Computed values

ordered Mg0.5Zn0.5Se (P-4m2), zirconium substituting for zinc, alloy with ordered site occupancies
functional: DD-RSH-CAM
nearest-neighbour distance d_NN of Zr (neighbour: Se), charge +2: 2.53 angstrom
displacement of Zr from the lattice site in charge state +2: 0.01 angstrom
nearest-neighbour distance d_NN of Zr (neighbour: Se), charge +1: 2.59 angstrom
displacement of Zr from the lattice site in charge state +1: 0.01 angstrom
nearest-neighbour distance d_NN of Zr (neighbour: Se), charge 0: 2.66 angstrom
displacement of Zr from the lattice site in charge state 0: 0.01 angstrom